Calculated properties

[HSE06 ΔSCF on r2SCAN+rVV10 geometries] hydroxylated monoclinic HfO2(-111), with 2.3 terminal OH and 2.3 bridging OH per nm², Hf atom (in C9H16HfN2; bonded to 2 N and 6 C, and to 2 O of the surface) of the adsorbed product of the step O-Hf(C5H5)(NMe2)2* + O → O-Hf(C5H5)(NMe2)(NMeCH2)* + OH (earlier: HfCp(NMe2)3 binds at O-H and loses NMe2 as HNMe2), coverage 0.76 per nm² (remark: its lab check passed, but had no case like this; the product may have lower forms; less sure for a transition metal in a compound): ΔBE(Hf 4f7/2) vs. the substrate peak = -0.44 eV